{"formula": "NbCo4Ti5", "sg": "P4/mmm", "xc": "PET-OMat-S (machine-learned potential)", "bulk modulus [GPa]": 149}
{"formula": "SrHfPb2O6", "sg": "F-43m", "xc": "r2SCAN+rVV10", "remark": "doubtful", "hole mass (harmonic mean over directions) [m_e]": 1.483}
{"formula": "HfTi2Cr2N5", "sg": "R3m", "xc": "GGA-PBEsol", "volume [Å³/atom]": 9.4}
{"formula": "Hf5WZn2", "sg": "I4/mmm", "xc": "HSE06 hybrid DFT", "remark": "doubtful: the cell is unstable against strain in DFT", "bulk modulus [GPa]": 127}